First-principles data

Within LAK on r2SCAN geometries, an In atom (bonded to 5 O; 3.85 Å from the defect) at an O vacancy (charge 0; the missing O was bonded to 2 In, 1 Ga and 1 Zn; nearest metals Ga at 1.5 Å, In at 2.1 Å, In at 2.6 Å, Zn at 2.9 Å and Zn at 3.0 Å) in amorphous In-Ga-Zn oxide (In:Ga:Zn = 3:2:1) (remark: such values missed their lab check, which had only other elements; a learned potential made the glass) is found to have a nuclear quadrupole interaction constant C_Q(¹¹⁵In) of 187 MHz.

An In atom (bonded to 6 O; 3.69 Å from the defect) at an O vacancy with one H 3.1 Å away (charge -1; as H on metal; the missing O was bonded to 4 In; the metals nearest to the vacant site are In at 1.7 Å, In at 1.9 Å, In at 2.2 Å, In at 3.1 Å and In at 3.7 Å) in amorphous indium gallium zinc oxide with an atomic ratio of In:Ga:Zn = 10:1:1 was studied in LAK on r2SCAN geometries (remark: such values missed their lab check, which had only other elements; a learned potential made the glass; it may ionize in a larger cell; metals trap two of the electrons, and in HSE06 such forms are almost never as stable as charge +1), where its nuclear quadrupole interaction constant C_Q(¹¹⁵In) equals 76 MHz.

An In atom (bonded to 6 O; 3.83 Å from the defect) at interstitial H (charge -1; as a hydroxyl; nearest metals Zn at 2.1 Å, Zn at 2.4 Å, In at 2.7 Å, In at 2.8 Å and In at 2.9 Å) in amorphous In-Zn mixed oxide with a molar In-to-Zn ratio of 2:1 was studied in LAK on r2SCAN geometries (remark: such values missed their lab check, which had only other elements; a learned potential made the glass; it may ionize in a larger cell; metals trap two of the electrons, and in HSE06 such forms are almost never as stable as charge +1), where its nuclear quadrupole interaction constant C_Q(¹¹⁵In) equals 123 MHz.

An In atom (bonded to 5 O; 2.88 Å from the defect) at interstitial H (charge -1; as H on metal; nearest metals In at 1.7 Å, In at 2.1 Å, In at 2.9 Å, Ga at 3.0 Å and In at 3.6 Å) in amorphous In-Ga mixed oxide with a molar In-to-Ga ratio of 3:1 was studied in LAK on r2SCAN geometries (remark: such values missed their lab check, which had only other elements; a learned potential made the glass; usually not the lowest form at this charge; includes a lasting rearrangement of the glass), where its nuclear quadrupole interaction constant C_Q(¹¹⁵In) equals 294 MHz.